RPBE+D3 predicts that lithium thiophosphate (space group I-42m) (+2% uniaxial strain along [110], other dimensions held) (remark: doubtful) has an electron effective mass of 1.33 m0.

RPBE predicts that zinc-blende aluminum arsenide (space group F-43m) (+0.8% biaxial strain in the (110) plane) (remark: doubtful) has an electron effective mass of 0.10 m0. In experiments on unstrained AlAs (zincblende, F-43m), the electron mass is 0.35 m_e (300 K).

PBEsol+U gives Ba2TiZrO6 (space group P4/mmm) (+1% uniaxial strain along [100]) an electron effective mass of 0.63 m0.

SCAN predicts that BAl3N4 (space group Cm) has an electron effective mass of 0.49 m0.

PBEsol gives AlCdInO4 (space group R3m) (-0.8% biaxial strain in the (11-20) plane) an electron effective mass of 0.22 m0.

PBE predicts that Cu2InGaS4 (space group I-4) (remark: doubtful: the gap is so narrow that the bands may be inverted) has an electron effective mass of 0.07 m0.

WC gives Ga2InScSe6 (space group R3) an electron effective mass of 0.07 m0.

PBE+D3(BJ) predicts that BiSb3Se4Te2 (space group R3m) (remark: doubtful: the gap is so narrow that the bands may be inverted) has an electron effective mass of 0.15 m0.

PBEsol gives BrHLi6S2 (space group C2) an electron effective mass of 0.50 m0.

PBEsol predicts that Si2GeO6 (space group C222) has an electron effective mass of 0.54 m0.

RPBE gives Li7O6Sb (space group R3) (+3.6% shear strain between [1-100] and [11-20]) an electron effective mass of 0.66 m0.

vdW-DF2 predicts that a sheet of MnSb2Se2Te2 has an electron effective mass of 0.10 m0.